Computed values

Q: What does r²SCAN give for BaIrIn (space group C2/m)?
A: The formation enthalpy is -0.43 eV atom⁻¹.

Q: What does r2SCAN+rVV10 give for Y3InSe (space group Pnma)?
A: The average net Bader charge per Y atom is 1.32 e, the average net Bader charge per In atom is -2.22 e and the average net Bader charge per Se atom is -1.75 e.